IrO2 (P42/mnm), Sn on Ir's site, rich limits set by the pure elements or spontaneous vacancies, ignoring other compounds
functional: RPBE on r2SCAN geometries
remark: not checked against measurements
solution energy of Sn under Ir-rich conditions, relative to bulk Sn: -1.96 eV
solution energy of Sn under O-rich conditions, relative to bulk Sn: -3.79 eV

Mo-Al compound Mo$_{3}$Al (Pm$\bar{3}$n), one B atom captured by the Mo monovacancy, 11 Mo and 1 Al around B, one Al hop giving V_Al + Al_Mo, vacancy E$_{f}$ included, B uptake from B$_{2}$H$_{6}$ with H$_{2}$ evolution, removed Mo relative to its elemental phase
functional: r2SCAN+rVV10 on rescaled r2SCAN geometries
remark: not checked against measurements
heat of solution without zero-point correction: 2.62 eV
solution energy including r2SCAN zero-point energy: 2.22 eV

ruthenium monosilicide (RuSi) (Pm$\bar{3}$m), silicon-site beryllium ($\mathrm{Be_{Si}}$), rich limits from the elemental reference phases or the onset of spontaneous vacancy formation, neglecting secondary compound phases
functional: PBEsol on r2SCAN geometries
remark: not checked against measurements; may not be converged with the cell's size
solution energy of Be under Ru-rich conditions, relative to bulk Be: -1.10 eV
solution energy of Be under Si-rich conditions, relative to bulk Be: -0.18 eV

zirconium diboride (ZrB$_{2}$) (P6/mmm), zirconium-site germanium ($\mathrm{Ge_{Zr}}$), rich limits from the elemental reference phases or the onset of spontaneous vacancy formation, neglecting secondary compound phases
functional: optB86b-vdW on r2SCAN geometries
remark: not checked against measurements; may not be converged with the cell's size
solution energy of Ge under Zr-rich conditions, relative to bulk Ge: 6.12 eV
solution energy of Ge under B-rich conditions, relative to bulk Ge: 2.96 eV

Mo interstitial in a-MgSiO$_{3}$, charge state +2, E$_{F}$ at midgap, averaged over the lowest-energy site of each cell
functional: HSE06 on r2SCAN geometries
remark: not checked against measurements; a learned potential made the glass; the glass settled further in some cells
insertion energy relative to an isolated Mo atom: -2.91 eV

Ru-Al compound Ru$_{2}$Al$_{3}$ (I4/mmm), carbon interstitial ($\mathrm{C_{i}}$), most favorable C site, 2 Al + 4 Ru coordination, μ_C = μ(diamond)
functional: RPBE on rescaled r2SCAN geometries
remark: not checked against measurements
heat of solution without zero-point correction: 1.64 eV

Rh interstitial in a-Nb$_{2}$O$_{5}$, charge state -1, E$_{F}$ at midgap, averaged over the lowest-energy site of each cell
functional: DD-PBE0 on r2SCAN geometries
remark: not checked against measurements; a learned potential made the glass; the glass settled further in some cells
insertion energy relative to an isolated Rh atom: -1.37 eV

amorphous As2Se3, one H2O molecule, at one cell's lowest site, centred 2.77 Å from the nearest atom of the undisturbed glass, closest contact H to Se 2.38 Å
functional: rev-vdW-DF2 on r2SCAN+rVV10 geometries
remark: not checked against measurements; a learned potential made the glass
binding energy of the dissolved species in the host (free gas as zero, negative if bound): -0.55 eV

Ni2Si (Pnma), Hf on Ni's site, the lowest of the inequivalent sites
functional: DFT-r2SCAN
remark: not checked against measurements
Hf impurity formation energy, referenced to bulk Hf and bulk Ni: 0.89 eV

iridium monosilicide (IrSi) (Pnma), nickel interstitial ($\mathrm{Ni_{i}}$)
functional: optB86b-vdW on r2SCAN geometries
remark: not checked against measurements
E$_{sol}$(Ni) vs. bulk Ni: 0.66 eV

TiAlN2 (I41/amd), interstitial I, most stable site, I taken from I2 gas
functional: PBEsol on rescaled r2SCAN geometries
remark: not checked against measurements; the small cell strains the interstitial, raising its energy
heat of solution without zero-point correction: 13.48 eV
solution energy including r2SCAN zero-point energy: 13.52 eV

MoP (P-6m2), Ca on Mo's site, rich limits set by the pure elements or spontaneous vacancies, ignoring other compounds
functional: PBEsol on r2SCAN geometries
remark: not checked against measurements
solution energy of Ca under Mo-rich conditions, relative to bulk Ca: 1.68 eV
solution energy of Ca under P-rich conditions, relative to bulk Ca: 0.15 eV

ruthenium dioxide (RuO$_{2}$) (P4$_{2}$/mnm), chlorine interstitial ($\mathrm{Cl_{i}}$), energetically most favorable site, Cl from gaseous Cl$_{2}$ dislodges O and takes its place, 3 Ru and 8 O around Cl, host O moved off regular sites
functional: RPBE on rescaled r2SCAN geometries
remark: not checked against measurements; run without spin, though r2SCAN would give the crystal moments
heat of solution without zero-point correction: 5.30 eV
solution energy including r2SCAN zero-point energy: 5.35 eV

TiSi2 (Cmcm), interstitial Pd
functional: RPBE on r2SCAN geometries
remark: not checked against measurements
E$_{sol}$(Pd) vs. bulk Pd: 1.48 eV

TaN (P-6m2), Ge on N's site, rich limits set by the pure elements or spontaneous vacancies, ignoring other compounds
functional: DFT-r2SCAN
remark: not checked against measurements; may not be converged with the cell's size
solution energy of Ge under Ta-rich conditions, relative to bulk Ge: 4.44 eV
solution energy of Ge under N-rich conditions, relative to bulk Ge: 7.09 eV

one extra Mo atom in a BPSG network with three B and two P to every 14 Si, charge state +3, E$_{F}$ at midgap, averaged over the lowest-energy site of each cell
functional: HSE06 on r2SCAN geometries
remark: not checked against measurements; the glass is a bond-switching model
insertion energy relative to an isolated Mo atom: 0.52 eV